{"formula": "C_O with added F near the a-HfO₂/a-InGaZnO₄ interface", "case": "6.1 Å from interface 1 on the amorphous InGaZnO₄ side", "xc": "HSE06 hybrid DFT", "remark": "one site in one model; this method missed its lab check", "isotropic C-13 hyperfine coupling of the atom with the most spin (charge state +4) [MHz]": 552.3}
{"formula": "interstitial C close to the interfaces between SiO₂ and both polar basal faces of 4H-SiC (model 3)", "case": "5.4 Å from interface 2 into the 4H-SiC, C-face (000-1) 4H-SiC in contact with SiO₂, 1×C + 2×Si bonds for Q = +2, 4×Si bonds for Q = -2", "xc": "HSE06 hybrid DFT", "remark": "one site in one model; this method missed its lab check", "isotropic C-13 hyperfine coupling of the atom with the most spin (charge state 0) [MHz]": 17.8}